Calculated properties

1. Al1 Zn1 in No. 129, (100) surface plane, film 4.2 angstroms in thickness: HISS (remark: doubtful) vacuum work function 4.12 eV